[r2SCAN+rVV10] bare NiSi(010), in the setting Pnma, whose b is the shortest axis, surface Ni atom (bonded to 4 Si, and to 2 C of the adsorbate; 0.2 Å above the adsorbate-free surface's top heavy atom) beside adsorbed MgCp2 (with a ligand detached from its metal), coverage 0.89 per nm² (remark: the thin slab distorts; the surface is metastable, as it has a lower form; partly dissociated, with a bond stretched by over 18%; at best metastable, as a reacted form is lower): minimum Ni–Si bond length = 2.24 Å, longest Ni-Si bond distance = 2.34 Å, minimum Ni–C bond distance to the adsorbed species = 2.20 Å, max. Ni-C bond length (substrate-adsorbate) = 2.34 Å